Computed values

| formula | space group | system | theory | result |
|---|---|---|---|---|
| trigonal MgZnSeS | No. 156 | evaluated at temperature T = 300 K | r2SCAN | 100 × F_cubic/F_harmonic at classical thermal displacements 22; four-phonon percentage of the total scattering rate of heat-carrying phonons 15; Wigner coherence term as a percentage of total κL 1 |
| rhombohedral KNiP3O9 | No. 146 | evaluated at temperature T = 600 K | r2SCAN+U | 100 × F_cubic/F_harmonic at classical thermal displacements 19; four-phonon percentage of the total scattering rate of heat-carrying phonons 18; Wigner coherence term as a percentage of total κL 22 |
| σ-nickel diphosphate | - | evaluated at temperature T = 300 K | r2SCAN+U | 100 × F_cubic/F_harmonic at classical thermal displacements 13; four-phonon percentage of the total scattering rate of heat-carrying phonons 18; Wigner coherence term as a percentage of total κL 12 |
| Sr3MnTi2O9 | P-3m1 | at 600 K | r2SCAN+U | 100 × F_cubic/F_harmonic at classical thermal displacements 18; four-phonon percentage of the total scattering rate of heat-carrying phonons 23; Wigner coherence term as a percentage of total κL 32 |
| wurtzite BeO | P63mc | at 300 K | r2SCAN | 100 × F_cubic/F_harmonic at classical thermal displacements 12; four-phonon percentage of the total scattering rate of heat-carrying phonons 5; Wigner coherence term as a percentage of total κL 0.00 |
| monoclinic Ba2GaAsO | No. 11 | evaluated at temperature T = 300 K | r2SCAN+rVV10 | 100 × F_cubic/F_harmonic at classical thermal displacements 21; four-phonon percentage of the total scattering rate of heat-carrying phonons 12; Wigner coherence term as a percentage of total κL 8 |
| Si2BP | I-42d | at 600 K | r2SCAN | 100 × F_cubic/F_harmonic at classical thermal displacements 18; four-phonon percentage of the total scattering rate of heat-carrying phonons 9; Wigner coherence term as a percentage of total κL 1 |
| ZnCoPdO4 | Imma | at 600 K | r2SCAN+U | 100 × F_cubic/F_harmonic at classical thermal displacements 22; four-phonon percentage of the total scattering rate of heat-carrying phonons 11; Wigner coherence term as a percentage of total κL 5 |
| monoclinic LiBa2Fe2N3 | No. 15 | evaluated at temperature T = 600 K | r2SCAN | 100 × F_cubic/F_harmonic at classical thermal displacements 29; four-phonon percentage of the total scattering rate of heat-carrying phonons 9; Wigner coherence term as a percentage of total κL 15 |
| orthorhombic calcium indate (CaIn2O4) | No. 63 | evaluated at temperature T = 300 K | r2SCAN | 100 × F_cubic/F_harmonic at classical thermal displacements 16; four-phonon percentage of the total scattering rate of heat-carrying phonons 14; Wigner coherence term as a percentage of total κL 6 |
| monoclinic Sm4N2S3 | No. 12 | evaluated at temperature T = 600 K | r2SCAN | 100 × F_cubic/F_harmonic at classical thermal displacements 21; four-phonon percentage of the total scattering rate of heat-carrying phonons 11; Wigner coherence term as a percentage of total κL 5 |
| CdI2-type magnesium iodide | No. 164 | evaluated at temperature T = 300 K | r2SCAN+rVV10 | 100 × F_cubic/F_harmonic at classical thermal displacements 21; four-phonon percentage of the total scattering rate of heat-carrying phonons 11; Wigner coherence term as a percentage of total κL 3 |
| In2GaAs3 | I-4m2 | at 300 K | r2SCAN+rVV10 | 100 × F_cubic/F_harmonic at classical thermal displacements 17; four-phonon percentage of the total scattering rate of heat-carrying phonons 17; Wigner coherence term as a percentage of total κL 1 |
| tetragonal CaZrV2O8 | No. 119 | evaluated at temperature T = 300 K | r2SCAN | 100 × F_cubic/F_harmonic at classical thermal displacements 14; four-phonon percentage of the total scattering rate of heat-carrying phonons 9; Wigner coherence term as a percentage of total κL 10 |
| trigonal zinc(II) sulfide (ZnS) | No. 156 | evaluated at temperature T = 300 K | r2SCAN | 100 × F_cubic/F_harmonic at classical thermal displacements 21; four-phonon percentage of the total scattering rate of heat-carrying phonons 18; Wigner coherence term as a percentage of total κL 2 |
| monoclinic InGa7N8 | No. 8 | evaluated at temperature T = 300 K | r2SCAN | 100 × F_cubic/F_harmonic at classical thermal displacements 14; four-phonon percentage of the total scattering rate of heat-carrying phonons 4 |